Simulation summary

Formula & Symmetry & Theory & Remark & Enthalpy of mixing ΔH$_{mix}$ from the R3m end members Ga$_{4}$PSb$_{3}$ and Al$_{4}$PSb$_{3}$ [meV per atom] \\
\hline
Ga$_{3}$Al$_{5}$P$_{2}$Sb$_{6}$ & Pm, monoclinic & DFT-LDA & doubtful: it includes the strain energy of another functional's geometry & 9.843 \\